Computed values

Calculations on La2NiCu (Amm2) with r2SCAN meta-GGA yield a d_max from Ni to its first coordination shell of 3.411 Å.

With r2SCAN meta-GGA, we obtain for NiAgCuAl (Pmmm) (+2% biaxial strain in the (001) plane) a d_max from Ni to its first coordination shell of 2.729 Å and a strain along the (001) plane normal of -2.307 %.

With DFT (PBEsol), we obtain for CoNi2 (C2/m) (-2% uniaxial strain along [010]) a d_max from Ni to its first coordination shell of 2.495 Å and a mean ε_trans of 0.758 %.

With r2SCAN meta-GGA, we obtain for Sc7Ni2Te2 (Imm2) a d_max from Ni to its first coordination shell of 3.024 Å.

With DFT (PBEsol), we obtain for Ni3Fe (Pmmn) (-3% biaxial strain in the (001) plane) a d_max from Ni to its first coordination shell of 2.516 Å and a strain along the (001) plane normal of 2.735 %.

With DFT (PBEsol), we obtain for CoNi7B4 (Amm2) a d_max from Ni to its first coordination shell of 2.690 Å.

Calculations on Fe2PtNi5 (Cmmm) (+0.5% biaxial strain in the (001) plane) with DFT (PBEsol) yield a d_max from Ni to its first coordination shell of 2.635 Å and a strain along the (001) plane normal of -0.600 %.

Calculations on Hf2ZrNi4Si4 (Immm) with r2SCAN meta-GGA yield a d_max from Ni to its first coordination shell of 2.780 Å.

With r2SCAN meta-GGA, we obtain for MnFe3Pd3Ni (Pmm2) (+0.8% biaxial strain in the (001) plane) a d_max from Ni to its first coordination shell of 2.745 Å and a strain along the (001) plane normal of -0.590 %.

Calculations on CoPtNiSi3 (Pmm2) (-1% biaxial strain in the (100) plane) with r2SCAN meta-GGA yield a d_max from Ni to its first coordination shell of 2.484 Å and a strain along the (100) plane normal of 1.692 %.

With r2SCAN meta-GGA, we obtain for FePtNi4 (Cmmm) (+4.5% biaxial strain in the (100) plane) a d_max from Ni to its first coordination shell of 2.714 Å and a strain along the (100) plane normal of -5.439 %.

Calculations on MnNi5Cu6 (Immm) (at 3 GPa) with r2SCAN meta-GGA yield a d_max from Ni to its first coordination shell of 2.539 Å and a relative volume variation of -1.610 %.

With DFT (PBEsol), we obtain for ZnNi5 (Cmmm) a d_max from Ni to its first coordination shell of 2.496 Å.

With r2SCAN meta-GGA, we obtain for Pd6MnNiS8 (P2/m) (-0.5% uniaxial strain along [100]) a d_max from Ni to its first coordination shell of 2.204 Å and a mean ε_trans of 0.168 %.

Calculations on NbNi (Pmma) (+1.2% uniaxial strain along [001]) with r2SCAN meta-GGA yield a d_max from Ni to its first coordination shell of 2.889 Å and a mean ε_trans of -0.395 %.

With DFT (PBEsol), we obtain for FeNi2B (Pnma) a d_max from Ni to its first coordination shell of 2.015 Å.

With r2SCAN meta-GGA, we obtain for NiCuAl (Imma) (at 1.5 GPa) a d_max from Ni to its first coordination shell of 2.407 Å and a relative volume variation of -0.882 %.

With DFT (PBEsol), we obtain for Pd3CoPtNi5 (Pm) (+1.5% biaxial strain in the (001) plane) a d_max from Ni to its first coordination shell of 2.815 Å and a strain along the (001) plane normal of -1.403 %.

With DFT (PBEsol), we obtain for Mn3Ni5 (Cmmm) (+1% uniaxial strain along [010]) a d_max from Ni to its first coordination shell of 2.620 Å and a mean ε_trans of -0.363 %.

With r2SCAN meta-GGA, we obtain for NiAl3 (Pmmm) (-1.6% biaxial strain in the (010) plane) a d_max from Ni to its first coordination shell of 2.721 Å and a strain along the (010) plane normal of 1.346 %.

Calculations on MnFePt2Ni4 (Pmm2) (+0.8% biaxial strain in the (001) plane) with DFT (PBEsol) yield a d_max from Ni to its first coordination shell of 2.662 Å and a strain along the (001) plane normal of -0.932 %.

With DFT (PBEsol), we obtain for FeCoPdNi (P2/m) (+1% biaxial strain in the (001) plane) a d_max from Ni to its first coordination shell of 2.637 Å and a strain along the (001) plane normal of -0.583 %.

With DFT (PBEsol), we obtain for Rh2Ni3 (Immm) (-1.5% biaxial strain in the (001) plane) a d_max from Ni to its first coordination shell of 2.639 Å and a strain along the (001) plane normal of 1.602 %.

Calculations on Co2Ni2Cu3 (Imm2) (at 8 GPa) with DFT (PBEsol) yield a d_max from Ni to its first coordination shell of 2.473 Å and a relative volume variation of -3.535 %.